Calculated properties

With PBEsol, we obtain for PdPt2Co3O6 in C2/m a mean separation ⟨d⟩ between palladium and its 2 closest neighbors of 1.996 Å and a mean separation ⟨d⟩ between platinum and its 2 closest neighbors of 1.983 Å.

Calculations on Rb4PdPtC4 in C2/m with PBEsol yield a mean separation ⟨d⟩ between palladium and its 2 closest neighbors of 1.978 Å and a mean separation ⟨d⟩ between platinum and its 2 closest neighbors of 1.963 Å.